Compound, System, Method, Remark, "E(+1/0) − Ev, m-HfO2 [eV]"
"H interstitial (H_i) near the interface, m-HfO2(001) on a-SiO2", "in monoclinic HfO2, 5.6 Å from interface 2, bonded to 1 O in the +1 charge state and to 3 Hf in the -1 charge state", TASK, "one site in one model; a metastable level in HSE06; the H stays a proton, with its electrons on the stack's own atoms; the same calculation in HSE06 missed its lab check", 5.17